Calculated properties

| crystal | system | theory | remark | gain of s electrons in the atom's sphere (relative to the same atom without the defect) |
|---|---|---|---|---|
| amorphous In-Ga-Zn oxide (In:Ga:Zn = 1:3:6) | Zn atom (with a share of the trapped electrons; neighbours O at 1.91, 1.96 and 2.48 Å; nearest metal Ga at 2.51 Å; 1.54 Å from the defect) at an O vacancy holding one H (charge -1; as H on metal; the missing O was bonded to 1 In, 1 Ga and 2 Zn; nearest metals Zn at 1.5 Å, Ga at 1.7 Å, Zn at 2.0 Å, In at 2.6 Å and Ga at 3.5 Å) | r2SCAN | a learned potential made the glass; metals trap two of the electrons, and in HSE06 such forms are almost never as stable as charge +1 | 0.08 |
| amorphous Ga2O3 | Ga atom (with a share of the trapped electrons; neighbours O at 1.89, 2.03, 2.04 and 2.10 Å; nearest metal Ga at 2.42 Å; 3.63 Å from the defect) at an O vacancy holding one H (charge -1; as H on metal; the missing O was bonded to 3 Ga; nearest metals Ga at 1.9 Å, Ga at 2.0 Å, Ga at 2.2 Å, Ga at 3.0 Å and Ga at 3.2 Å) | r2SCAN | a learned potential made the glass; metals trap two of the electrons | 0.10 |
| amorphous In-Ga-Zn oxide (In:Ga:Zn = 2:3:1) | In atom (with a share of the trapped electrons; neighbours O at 2.09, 2.24, 2.32, 2.36 and 2.43 Å; nearest metal Ga at 2.66 Å; 1.85 Å from the defect) at an O vacancy (charge 0; the missing O was bonded to 2 In and 2 Ga; nearest metals Ga at 1.6 Å, In at 1.8 Å, In at 2.5 Å, Ga at 2.8 Å and Zn at 2.9 Å) | r2SCAN | a learned potential made the glass | 0.11 |
| a-InZnO (In:Zn = 2:1) | In atom (with a share of the trapped electrons; neighbours O at 2.13, 2.13, 2.15 and 2.53 Å; nearest metal In at 2.84 Å; 2.26 Å from the defect) at an O vacancy holding one H (charge -1; as H on metal; the missing O was bonded to 4 In; nearest metals In at 2.0 Å, In at 2.2 Å, In at 2.3 Å, In at 2.6 Å and Zn at 3.5 Å) | r2SCAN | a learned potential made the glass; it may ionize in a larger cell; metals trap two of the electrons, and in HSE06 such forms are almost never as stable as charge +1 | 0.11 |
| a-GaZnO (Ga:Zn = 1:1) | Ga atom (with a share of the trapped electrons; neighbours O at 1.86, 1.87 and 1.89 Å; H at 1.53 Å; nearest metal Zn at 2.90 Å; 1.53 Å from the defect) at an O vacancy with one H 3.9 Å away (charge -1; as H on metal; the missing O was bonded to 3 Ga; the metals nearest to the vacant site are Ga at 1.3 Å, Ga at 1.5 Å, Zn at 1.8 Å, Zn at 3.2 Å and Zn at 3.3 Å) | r2SCAN | a learned potential made the glass; metals trap two of the electrons | 0.09 |
| a-InZnO (In:Zn = 1:2) | In atom (with a share of the trapped electrons; neighbours O at 2.19, 2.20, 2.21, 2.26 and 2.28 Å; nearest metal Zn at 2.82 Å; 6.67 Å from the defect) at interstitial H (charge -1; as a hydroxyl; nearest metals Zn at 2.7 Å, In at 2.7 Å, Zn at 2.8 Å, Zn at 3.1 Å and Zn at 3.1 Å) | r2SCAN | a learned potential made the glass; it may ionize in a larger cell; metals trap two of the electrons, and in HSE06 such forms are almost never as stable as charge +1; includes a lasting rearrangement of the glass | 0.10 |
| amorphous oxide with a metal composition of In:Ga:Zn = 2:1:3 | Zn atom (with a share of the trapped electrons; neighbours O at 1.90 and 2.01 Å; nearest metal In at 2.55 Å; 1.17 Å from the defect) at an O vacancy (charge 0; the missing O was bonded to 1 In and 2 Zn; nearest metals Zn at 1.2 Å, In at 1.8 Å, Zn at 2.5 Å, Zn at 3.3 Å and Zn at 3.3 Å) | r2SCAN | a learned potential made the glass | 0.11 |
| amorphous oxide with a metal composition of In:Ga:Zn = 3:2:1 | Zn atom (with a share of the trapped electrons; neighbours O at 1.94, 2.04 and 2.21 Å; nearest metal Ga at 2.51 Å; 1.56 Å from the defect) at an O vacancy (charge 0; the missing O was bonded to 1 Ga and 3 Zn; nearest metals Zn at 1.6 Å, Ga at 1.7 Å, Zn at 2.3 Å, Zn at 2.5 Å and In at 3.2 Å) | r2SCAN | a learned potential made the glass | 0.10 |
| amorphous InGaZnO4 | Zn atom (with a share of the trapped electrons; neighbours O at 1.94, 2.02 and 2.11 Å; nearest metal Ga at 2.58 Å; 1.56 Å from the defect) at an O vacancy with one H 2.3 Å away (charge -1; as H on metal; the missing O was bonded to 1 In and 2 Ga; the metals nearest to the vacant site are Ga at 1.5 Å, Zn at 1.6 Å, Zn at 2.3 Å, Ga at 2.5 Å and Ga at 3.0 Å) | r2SCAN | a learned potential made the glass; metals trap two of the electrons, and in HSE06 such forms are almost never as stable as charge +1 | 0.08 |
| a-InGaO (In:Ga = 1:5) | Ga atom (with a share of the trapped electrons; neighbours O at 1.85, 1.86 and 1.92 Å; nearest metal Ga at 2.44 Å; 4.18 Å from the defect) at interstitial H (charge -1; as a hydroxyl; nearest metals Ga at 2.6 Å, Ga at 2.6 Å, Ga at 2.7 Å, Ga at 2.8 Å and Ga at 3.0 Å) | r2SCAN | a learned potential made the glass; metals trap two of the electrons, and in HSE06 such forms are almost never as stable as charge +1; includes a lasting rearrangement of the glass | 0.11 |
| a-InGaO (In:Ga = 2:1) | In atom (with a share of the trapped electrons; neighbours O at 2.17, 2.17, 2.24, 2.27 and 2.33 Å; H at 2.38 Å; nearest metal In at 3.09 Å; 1.96 Å from the defect) at an O vacancy holding one H (charge -1; as H on metal; the missing O was bonded to 2 In and 2 Ga; nearest metals In at 1.6 Å, In at 2.0 Å, Ga at 2.2 Å, Ga at 3.0 Å and Ga at 3.3 Å) | r2SCAN | a learned potential made the glass; it may ionize in a larger cell; metals trap two of the electrons, and in HSE06 such forms are almost never as stable as charge +1; includes a lasting rearrangement of the glass | 0.05 |
| amorphous Ga-Zn oxide (Ga:Zn = 5:1) | Ga atom (with a share of the trapped electrons; neighbours O at 1.90, 1.91 and 1.97 Å; nearest metal Zn at 2.46 Å; 2.39 Å from the defect) at interstitial H (charge -1; as a hydroxyl; nearest metals Ga at 2.4 Å, Ga at 2.5 Å, Zn at 2.8 Å, Ga at 2.9 Å and Ga at 3.0 Å) | r2SCAN | a learned potential made the glass; metals trap two of the electrons; includes a lasting rearrangement of the glass | 0.17 |